DFT results

When an O atom (bonded to 3 In and 1 Ga; 2.98 Å from the defect) at an O vacancy holding one H (charge +1; as H on metal; the missing O was bonded to 1 In, 1 Ga and 1 Zn; nearest metals In at 1.9 Å, Ga at 2.3 Å, Zn at 2.4 Å, In at 2.8 Å and In at 3.4 Å) in amorphous InGaZnO4 (a-InGaZnO4) is calculated with HSE06 on r2SCAN geometries (remark: such values missed their lab check; a learned potential made the glass; the sign means little, as η is near 1), the quadrupole coupling C_Q of ¹⁷O is 3.68 MHz.